{"compound": "Mo5Ru3Ni2", "space_group": "No. 8", "system": "at 10 GPa", "method": "GGA-PBEsol", "volume per atom [Å³ per atom]": 13}
{"compound": "WO3 (tungstia)", "space_group": "No. 14", "method": "GGA-PBEsol", "remark": "doubtful", "hole eff. mass (directional harmonic avg.) [mₑ]": 2.195}
{"compound": "MgPb5O6", "space_group": "No. 99", "system": "at 3 GPa", "method": "rev-vdW-DF2", "volume per atom [Å³ per atom]": 17}
{"compound": "Ga2TeSe", "space_group": "No. 164", "method": "BEEF-vdW", "hole eff. mass (directional harmonic avg.) [mₑ]": 0.323}
{"compound": "Ga4NPAs2", "space_group": "P-4m2", "method": "HSE", "calculated direct gap E_g,dir [eV]": 0.749}
{"compound": "MgNbOsAl", "space_group": "No. 216", "method": "HSE", "calculated bandgap [eV]": 0.8}
{"compound": "MgTe (magnesium telluride)", "space_group": "No. 166", "method": "LDA", "elastic stiffness c13 [GPa]": 9.95, "elastic stiffness c33 [GPa]": 29.98, "elastic stiffness c44 [GPa]": 9.55, "ν (Hill average)": 0.307}
{"compound": "CdZnO2", "space_group": "P3m1", "system": "+0.5% uniaxial strain along [1-100]", "method": "r²SCAN", "calculated bandgap [eV]": 0.3}
{"compound": "Cu4InSn2Sb", "space_group": "No. 25", "method": "AM05", "remark": "doubtful: it includes the strain energy of another functional's geometry", "formation enthalpy [eV/atom]": 0.0}
{"compound": "In4SbSe3", "space_group": "No. 139", "system": "-1% biaxial strain in the (001) plane", "method": "PET-OMAD-S (machine-learned potential)", "volume per atom [Å³ per atom]": 25}
{"compound": "Sc4TiCd5", "space_group": "No. 123", "method": "GGA-PBEsol", "density of states within about 0.2 eV of the Fermi energy [states/eV per atom]": 1.099, "spin polarisation in the vicinity of the Fermi level [%]": -2.64, "Hill-averaged shear modulus G_H [GPa]": 34.91, "Hill-averaged Young's modulus [GPa]": 91.42, "elastic stiffness c11 [GPa]": 95.97, "elastic stiffness c12 [GPa]": 70.15}
{"compound": "MoAl5", "space_group": "R-3c", "method": "r²SCAN", "density of states within about 0.4 eV of the Fermi energy [states/eV per atom]": 0.258, "E − E(P321) [meV/atom]": 3.00}
{"compound": "AuRhGeS4", "space_group": "No. 74", "method": "HSE", "electron band mass [mₑ]": 0.32}
{"compound": "KLiCrO4", "space_group": "I-4", "system": "-1% biaxial strain in the (001) plane", "method": "r²SCAN", "remark": "doubtful", "electron band mass [mₑ]": 5.07}
{"compound": "γ′-Ni3Al", "space_group": "Pm-3m", "system": "+1.6% uniaxial strain along [111], other dimensions held", "method": "r²SCAN", "net magnetic moment μ [Bohr magnetons per atom]": 0.2, "expt.": "unstrained Ni3Al (Pm-3m): saturation moment per atom 0.0563 μB (magnetization measurement)"}
{"compound": "C18H16Cl2N4O2Te2", "space_group": "No. 2", "method": "HSE06+D3", "calculated density [g/cm3]": 1.984, "average nearest-neighbor distance ⟨d_NN⟩ [Å]": 1.197, "cell length a [Å]": 6.411, "lattice parameter b [Å]": 8.871, "lattice parameter c [Å]": 9.543, "mean distance between the Te site and its first-shell neighbors [Å]": 2.061}